DFT results

With GGA-PBE, we obtain for Hf2ZrTaSi8 (C222) (remark: doubtful) an E<sub>mix</sub> (ref. HfZrSi<sub>4</sub> and HfTaSi<sub>4</sub>, both F222) of -1.977 meV per atom.